DFT results

The (10-11) surface plane of hexagonal lanthana (P-3m1, No. 164) (8.9 Å thick) was studied in r2SCAN+rVV10, where its electron affinity equals 0.83 eV. Experimentally, La2O3 (P-3m1) has an electron affinity of 1.9 eV.

Within PBE+D4, the (11-20) surface plane of hexagonal zinc sulphide (7.6 Å thick) is found to have an electron affinity of 3.38 eV. When ZnS (zincblende, F-43m) is measured, the electron affinity is 3.9 eV.

Within PBE+D3(BJ), the (11-20) surface plane of rhombohedral CdIn4As4S (R3m, No. 160) (6.5 Å thick) is found to have an electron affinity of 4.30 eV.

Within PBEsol, the (100) surface plane of tetragonal Sr2TiSnO6 (I4/m, No. 87) (11.2 Å thick) is found to have an electron affinity of 3.58 eV.

The (11-20) surface plane of wurtzite mercury selenide (P6_3mc, No. 186) (8.7 Å thick) was studied in PBEsol, where its electron affinity equals 4.68 eV.

The (100) surface plane of orthorhombic In5N4As (Imm2, No. 44) (3.7 Å thick) was studied in PBE, where its electron affinity equals 4.02 eV.

Within WC, the (10-10) surface of LiIO3 (P63) (9.4 Å film) is found to have an electron affinity of 2.96 eV.

Within HSE06@PBE, the (100) surface plane of orthorhombic GeSi2 (Imm2, No. 44) (slab thickness 7.8 Å, H-passivated) is found to have an electron affinity of 3.11 eV.